Calculated properties

[DFT (r2SCAN)] Na2LiGaAs2 (space group Cmce): nearest neighbours (Ga–As) = 2.52 Å, nearest neighbours (Li–As) = 2.62 Å, nearest neighbours (Na–As) = 3.01 Å
[DFT (r2SCAN)] Tc2Dy2O7 (space group Fd-3m, cubic): nearest neighbours (Tc–O) = 2.01 Å, nearest neighbours (Dy–O) = 2.21 Å
[DFT (r2SCAN)] CaSrO2 (space group R-3m, rhombohedral): nearest neighbours (Ca–O) = 2.44 Å, nearest neighbours (Sr–O) = 2.54 Å
[DFT (r2SCAN)] ScZr3N4 (space group Pm-3m): nearest neighbours (Sc–N) = 2.28 Å, nearest neighbours (Zr–N) = 2.28 Å
[r2SCAN+U] Ni2Li3SbO6 (space group C2/m, monoclinic): nearest neighbours (Sb–O) = 1.99 Å, nearest neighbours (Ni–O) = 2.08 Å, nearest neighbours (Li–O) = 2.13 Å
[DFT (r2SCAN)] IrLaAs (space group I4_1md, tetragonal): nearest neighbours (Ir–As) = 2.46 Å, nearest neighbours (La–As) = 3.21 Å
[DFT (r2SCAN)] V5CAs3 (space group P6_3/mcm, hexagonal): nearest neighbours (V–C) = 2.06 Å, nearest neighbours (V–As) = 2.49 Å
[DFT (r2SCAN)] delafossite NbCuN2: nearest neighbours (Cu–N) = 1.84 Å, nearest neighbours (Nb–N) = 2.10 Å
[DFT (r2SCAN)] ZrRhSr2O6 (space group C2/m, monoclinic): nearest neighbours (Rh–O) = 1.98 Å, nearest neighbours (Zr–O) = 2.07 Å, nearest neighbours (Sr–O) = 2.56 Å
[DFT (r2SCAN)] NbAgS3 (space group Cmcm, orthorhombic): nearest neighbours (Ag–S) = 2.43 Å, nearest neighbours (Nb–S) = 2.54 Å
[r2SCAN+rVV10] MnS2C2N2 (space group C2/m, monoclinic): nearest neighbours (C–N) = 1.17 Å, nearest neighbours (C–S) = 1.63 Å, nearest neighbours (Mn–N) = 2.03 Å
[DFT (r2SCAN)] HfGd2O5 (space group Cmcm, orthorhombic): nearest neighbours (Hf–O) = 2.02 Å, nearest neighbours (Gd–O) = 2.22 Å